We ran r2SCAN+rVV10 on the (110) facet of tetragonal Ag5Te4 in I4/m and found that its workfunction is 5.05 eV.
We ran r²SCAN on the (201) surface of Hf4AlP in P4/mcc and found that its workfunction is 3.67 eV.
We ran r²SCAN on the (20-1) facet of monoclinic Sr3Pt4Cd7 in C2/m and found that its workfunction is 3.51 eV.
We ran r²SCAN on the (010) facet of orthorhombic Hf2ZrGaC in Cmcm and found that its workfunction is 4.85 eV.
We ran r²SCAN on the (010) facet of orthorhombic Sc2TaOs3 in Cmmm and found that its workfunction is 4.15 eV.
When the (110) facet of monoclinic CoPd3Bi8 in P2/m (spin-restricted) is calculated with r2SCAN+rVV10, the workfunction is 4.39 eV.
When the (101) facet of monoclinic Sc5AsTe5 in C2/m is calculated with r²SCAN, the workfunction is 3.83 eV.
When the (100) facet of cubic Ti3Al2O in P4132 is calculated with r²SCAN, the workfunction is 3.78 eV.
When the (001) surface of SrCa2Zn4 in Immm is calculated with r²SCAN, the workfunction is 2.69 eV.
When the (212) facet of tetragonal MgSn in P4/mmm is calculated with r²SCAN, the workfunction is 3.89 eV.
We ran r²SCAN on the (10-12) facet of hexagonal Hf2Ta2Al3 in P6/mmm and found that its workfunction is 4.09 eV.
When the (10-12) facet of trigonal tin ditelluride in P-3m1 is calculated with r2SCAN+rVV10, the workfunction is 4.93 eV.
We ran r²SCAN on the (111) facet of A15 niobium-germanium in Pm-3n and found that its workfunction is 3.78 eV.
We ran r²SCAN on the (130) facet of orthorhombic HfZnAl2 in Cmcm and found that its workfunction is 4.16 eV.
When the (20-21) surface of SrNi2Al9 in P6/mmm (no spin) is calculated with r²SCAN, the workfunction is 4.09 eV.
We ran r²SCAN on the (103) facet of orthorhombic CaNiIn3 in Pnma (spin-restricted) and found that its workfunction is 3.66 eV.
We ran r²SCAN on the (114) facet of orthorhombic Ca3Cu4Si4 in Immm and found that its workfunction is 3.83 eV.
When the (110) facet of tetragonal Mg7Au2In in P4/mmm is calculated with r2SCAN+rVV10, the workfunction is 4.03 eV.
We ran r2SCAN+rVV10 on the (02-21) facet of rhombohedral Ta2Be3Zn in R-3m and found that its workfunction is 4.15 eV.
We ran r²SCAN on the (0001) facet of trigonal InZr4Te8 in P-3m1 and found that its workfunction is 4.26 eV.
We ran r²SCAN on the (10-12) facet of hexagonal Mn5Ge3 in P63/mcm and found that its workfunction is 4.33 eV.
We ran r²SCAN on the (001) facet of orthorhombic Y2Pt in Pnma and found that its workfunction is 2.81 eV.
When the (111) surface of Na2Pd2Sb in C2/c is calculated with r²SCAN, the workfunction is 3.33 eV.
When the (312) facet of tetragonal Th2Tl in I4/mcm is calculated with r²SCAN, the workfunction is 3.41 eV.
We ran r²SCAN on the (103) surface of TaMo3 in Immm and found that its workfunction is 3.88 eV.
We ran r²SCAN on the (114) surface of YAgIn2 in I4/mmm and found that its workfunction is 3.86 eV.
When the (001) facet of monoclinic Ba3Zn2Sb4 in C2/m is calculated with r2SCAN+rVV10, the workfunction is 3.38 eV.
When the (111) facet of antiperovskite Co3InN is calculated with r²SCAN, the workfunction is 4.74 eV.
We ran r²SCAN on the (023) surface of Pd5Ge in C2/m and found that its workfunction is 4.99 eV.
We ran r2SCAN+rVV10 on the (041) surface of Pd2Au3In3 in Pbam and found that its workfunction is 4.71 eV.
When the (31-1) surface of Ba3LaO4 in C2/m is calculated with r2SCAN+rVV10, the workfunction is 2.63 eV.
When the (111) facet of tetragonal Ba2PdGa7 in P-4m2 is calculated with r²SCAN, the workfunction is 3.40 eV.